Computed values

Li2Mg6Cu (P-3m1) was studied in r²SCAN, where its net spin moment equals 0.00 μB/atom.
La7LuNb24O72 (Cm) was studied in r²SCAN, where its V/N equals 14.0 A^3/atom.
Sc4Bi3Te (P6_3/mmc) was studied in r2SCAN+rVV10, where its density ρ equals 7.34 g/cm³, its E_compound − E_competing phases equals 7 meV per atom, its cohesive energy equals 4.36 eV atom⁻¹ and its DOS(EF) equals 0.39 per eV per atom.
Li4OI2 (I4/mmm) (scheme: MBD-FI, parts: layers) was studied in HSE06 without dispersion (on r2SCAN+D4's structures), where its exfoliation energy (HSE06, no vdW correction) equals 0.9 meV/Å².
Sc5Sb2 (C2/c) was studied in r2SCAN+rVV10, where its net spin moment equals 0.36 μB/atom.
Sr5Fe5O14 (Pmmm) was studied in r²SCAN (remark: the magnetic order is undecided), where its net spin moment equals 0.00 μB/atom.
Ho4RhGa12 (Im-3m) was studied in r²SCAN, where its heat of formation equals -0.67 eV atom⁻¹.
the Ni4GeB (2 1 0) surface (P2_1/m) was studied in the study of adsorption in HSE06 (starting from r2SCAN's structures), where its HSE06 ΔE_ads(Cl) equals -1.307 eV.
BiSc3Te2 (Immm) was studied in GGA-PBEsol, where its calculated band gap equals 0.00 eV.
Within the study of a defect in HSE06 (with r2SCAN's lattice and size correction), Mn replacing Bi (Mn_Bi) in Bi2MgO4 (C2/m) is found to have an EC − ED (HSE06) of 1.88 eV, an EA − E_VBM of the defect (HSE06) of 2.10 eV and a deepest defect energy level above the VBM or below the CBM, whichever is closer (DFT-HSE06) of 1.43 eV.
Ge3TeSe2 (P3m1) was studied in r2SCAN+rVV10, where its density ρ equals 5.75 g/cm³, its E_compound − E_competing phases equals 55 meV per atom and its cohesive energy equals 3.48 eV atom⁻¹.
CdAl4As4Se (R3m) was studied in r2SCAN+rVV10, where its net spin moment equals 0.00 μB/atom.
Within r2SCAN+rVV10, Sr2Pd2In (C2/c) is found to have a heat of formation of -0.70 eV atom⁻¹.
Y2PdAg (Fm-3m) was studied in r²SCAN, where its heat of formation equals -0.59 eV atom⁻¹.
AgCu2AsS4 (Pmn2_1) was studied in an optimally tuned hybrid with spin-orbit coupling, where its calculated band gap equals 1.29 eV.
Si2Te (I-42m) was studied in r2SCAN+rVV10, where its V/N equals 25.9 A^3/atom.